Calculated properties

With DFT-r2SCAN, we obtain for Ir migration by the interstitial mechanism in Ti5Si3 (space group P63/mcm) (remark: a structure wasn't relaxed in its final electronic state) a transition-state iridium magnetic moment of 0 μ_B, a relaxation volume ΔV_rel at the transition state of 17.7 Å³, a minimum Ir-Ti distance at the transition state of 2.35 angstrom and a minimum Ir-Si distance at the transition state of 2.73 angstrom.
Calculations on substitutional Cr on the Al site (CrAl) in aluminum nitride (AlN) (charge -2, spin 5/2, about C3v symmetry, nucleus: Al with 4 N at 1.81 to 1.92 Å, 3.09 Å from the atom with the most spin, mean of 6 alike) with PBEsol on HSE06 geometries (remark: the isotropic part lacks core polarization) yield a ²⁷Al isotropic hyperfine coupling constant of 2.89 MHz and a ²⁷Al dipolar hyperfine coupling b (A_∥ = a_iso + 2b) of 0.57 MHz.
Calculations on the complex formation step NH3 + [Rh(NH3)(H2O)5]³⁺ ⇌ [Rh(NH3)2(H2O)4]³⁺ + H2O in aqueous medium with DLPNO-CCSD(T)/CBS//B3LYP-D4 plus ωB97M-V/SMD solvation with no outer waters (remark: the same calculation in ωB97M-V/SMD missed its lab check; the method's mean absolute error on like measurements is 9.5 log units) yield a log10 of the stability constant at 25 °C of 15.5.
Calculations on an O atom (neighbours In at 2.10 Å (which has 5 O), In at 2.12 Å (4 O), Zn at 2.18 Å (4 O), In at 2.27 Å (5 O); 2.89 Å from the defect) at an O vacancy (charge 0; the missing O was bonded to 3 In and 1 Zn; nearest metals In at 1.2 Å, In at 2.2 Å, In at 2.4 Å, Zn at 2.6 Å and In at 3.6 Å) in non-crystalline In-Zn oxide of metal composition In:Zn = 2:1 with LAK on r2SCAN geometries (remark: such values missed their lab check; a learned potential made the glass; it may ionize in a larger cell) yield a ¹⁷O NMR quadrupolar coupling parameter C_Q of 1.67 MHz and a quadrupole asymmetry parameter η of 0.64.
Calculations on In/Cu(100), single adatom at a close-packed step with DFT-PBEsol yield an E_step − E_terrace (adatom at the lower step edge) of -0.387 eV.
Calculations on the gas-phase dissociative electron attachment e⁻ + Zr(NMe2)3(OSiH3) → Zr(NMe2)3 + SiH3O⁻ with PBE0-D3(BJ)//ωB97X-D3(BJ) (remark: not checked against measurements) yield a reaction threshold energy from thermochemistry at 0 K of 2.62 eV.
Calculations on the reaction Ni(CH3N(CH3)CH2C(CH3)O)(dmap)* → Ni(dmap)* + CH3N(CH3)CH2C(CH3)O* on Ni(111) (dmap: 1-dimethylamino-2-propoxide) with r2SCAN+rVV10//rev-vdW-DF2 (remark: this method puts whole depositions too far uphill) yield a Δ_rE for separately adsorbed species of 0.05 eV.
With HSE06 on r2SCAN geometries, we obtain for an O atom (bonded to 1 In and 3 Zn; 3.49 Å from the defect) at an O vacancy with one H 2.2 Å away (charge -1; as H on metal; the missing O was bonded to 2 Ga and 1 Zn; the metals nearest to the vacant site are Ga at 1.6 Å, Ga at 1.6 Å, Zn at 2.1 Å, Ga at 3.2 Å and Zn at 3.4 Å) in non-crystalline InGaZnO4 formed by cooling at 3 kelvin per picosecond (remark: such values missed their lab check; a learned potential made the glass; metals trap two of the electrons, and in HSE06 such forms are almost never as stable as charge +1; the sign means little, as η is near 1) a ¹⁷O NMR quadrupolar coupling parameter C_Q of -1.01 MHz.
With rev-vdW-DF2, we obtain for the CH3C(CH2)(CH3)NH2/Co(0001) adsorption system (remark: this method missed its lab check) a formation energy w.r.t. CH4(g) + NH3(g) + H2(g) of 2.11 eV.
Calculations on a zero-bias junction of w-ZnO(0001) with Zr-terminated ZrN(111) on both sides (8 cation planes thick, rock-salt ZrN strained to fit the film, single domain) with RPBE on r2SCAN+rVV10 geometries (remark: the same calculation in r2SCAN+rVV10 missed its lab check; an interface reacted; sensitive to the k-mesh; a band edge is near the Fermi level in r2SCAN+rVV10, so carriers may spill into the film; includes any change in the interface's bonding) yield a switching-induced shift of the electron injection barrier (P away from minus toward the electrode) of 0.04 eV.
Calculations on a vacancy of Se next to a vacancy of Se in zinc-blende ZnSe (space group F-43m) (charge +2, atom: Zn with 3 Se at 2.36 to 2.38 Å, 3.1 Å from the defect) with DFT-r2SCAN yield a net Bader charge on Zn in the ground state of 0.77 e and a change in Zn Bader charge relative to the perfect crystal of -0.03 e.
Calculations on orthorhombic Pca2₁ Hf0.5Zr0.5O2 ((101) film at -3% biaxial strain, one quasi-random Hf16Zr16O64 cell, uniform polarization reversal with the polar and spacer layers swapping roles) with DFT-PBEsol (remark: not checked against measurements; probably an upper bound) yield a ferroelectric switching energy barrier of 21.6 meV per formula unit.
Calculations on the gas-phase ligand exchange Sn(CH3)4 + Si(CH3)3(N(CH3)2) → Sn(N(CH3)2)(CH3)3 + Si(CH3)4 with r2SCAN-D4//ωB97X-D3(BJ) (remark: not checked against measurements) yield an enthalpy change from reactants to products at 298 K of 34.5 kJ mol⁻¹.
Calculations on substitutional Co on the In site (CoIn) in c-indium(III) oxide (on the In site with 6 O neighbours at a mean 2.18 Å, net spin 1 μB at charge +1 and 2 μB at charge 0, in a metastable form at charge 0) with HSE06 + one-dimensional multiphonon theory (remark: a lower electronic state was found; from an extrapolated curve; other routes probably dominate; depends on where the coupling is taken; such values missed their lab check badly, and real capture can be far faster) yield a σ_n (direct multiphonon, 300 K, q = +1) of 5.3e-15 cm², a σ_n (direct multiphonon, 150 K, q = +1) of 8.5e-15 cm², a σ_n (direct multiphonon, 450 K, q = +1) of 4.1e-15 cm², an electron capture coefficient C_n at 300 K by direct multiphonon capture, initial charge state +1 of 1.3e-07 cm³/s and a thermal activation energy of σ_n near 300 K, electron capture at q = +1 of -0.02 eV.
With DFT-r2SCAN, we obtain for substitutional C on the Si site (CSi) in beta-silicon nitride (net spin 1 μB at charge +1 and 0 μB at charge 0) (remark: one charge would lose its carrier to a band) a ΔQ (+1/0) of 3.76 amu^½ Å and a ΔR_max between charge states +1 and 0 of 0.66 angstrom.
Calculations on SiH3 on NbSi2(10-12) with Si termination and an Br precoverage of 6.5 per nm² (1.53 nm² cell) with r2SCAN+rVV10//rev-vdW-DF2 (remark: the same calculation in rev-vdW-DF2 missed its lab check on clean surfaces; the surface itself rearranges) yield a formation energy relative to SiH4(g) and H2(g) of -0.20 eV and a change in E_ads with respect to the pristine surface (positive = less strongly bound) of 0.78 eV.